First-principles data

N2Sc2Zr (R-3m) was studied in DFT-PBEsol, where its C33 equals 254.3 GPa, its C44 equals 10.56 GPa, its bare in-plane plasma frequency ωp,ab equals 2.992 eV, its product of resistivity and electron mean free path, averaged over directions equals 30.23 10⁻¹⁶ Ω m², its ρ0λ within the basal plane equals 23.71 10⁻¹⁶ Ω m² and its ρλ along the c-axis equals 67.12 10⁻¹⁶ Ω m². BaFeRhP2 (I-4m2) was studied in MS-PBEl, where its computed E_gap equals 0.00 eV. Within EAM (force field), Co2Ni4Pt3 (C2/m) is found to have an average volume per atom of 12.2 Å³/atom. Within MS-B86bl, Al3Ge3Nb2Ni4 (I4/mmm) (at 20 gigapascals) is found to have a computed E_gap of 0.00 eV. CaO6Sr5 (C2/m) was studied in DFT-PBEsol, where its computed smallest valence-to-conduction band gap at the same k-point equals 3.299 eV. Si3Zn (P-6m2) was studied in SCAN, where its average volume per atom equals 14.2 Å³/atom. CoW (Pm-3m) (same cell size and shape as CoFe) was studied in SCAN, where its magnetization M equals 1.03 μB per atom. Ge2MgO6Ru (C2/m) was studied in MACE-MPA-0 (machine-learned potential), where its lowest ω_opt(Γ) (< 0 if imaginary) equals -152.8 cm^-1.